Ti₄TaBi₂ (I4/mcm) | r2SCAN | average volume per atom 21.4 A^3/atom
BaRhZnGa (R3m) | r2SCAN | ⟨V_Bader⟩(Ba) 30.5 Å³ | ⟨V_Bader⟩(Rh) 25.4 Å³ | ⟨V_Bader⟩(Zn) 19.7 Å³ | ⟨V_Bader⟩(Ga) 20.0 Å³
K₂FeBr₄ (P-1) | r2SCAN+U+rVV10 | total magnetic moment per atom 0.00 Bohr magnetons per atom
NaNpMoO₆ (P-31c) | r2SCAN | average volume per atom 14.0 A^3/atom
TiRh6Zn5 (Cmmm) | r2SCAN | L* (CIELAB colour) 77 | CIE a* 1 | b* value -4 | CIELAB chroma C* 4
Na₃CeBr₆ (C2) | r2SCAN+U | cerium site moment 1.01 μB
RhGe (Pnma) | r2SCAN | ε2 at 0.5 eV excluding the intraband (Drude) term 17 | ε2 at 0.75 eV excluding the intraband (Drude) term 9.5 | ε2 at 1 eV excluding the intraband (Drude) term 9.0 | ε2 at 1.25 eV excluding the intraband (Drude) term 10 | ε2 at 1.5 eV excluding the intraband (Drude) term 12 | ε2 at 2 eV excluding the intraband (Drude) term 20
Cs₅AsP₄Se₁₂ (P4₂/m) | r2SCAN+rVV10 | electron mass m* in the basal (ab) plane 14 mₑ | electron m* (∥ c) 1.0 mₑ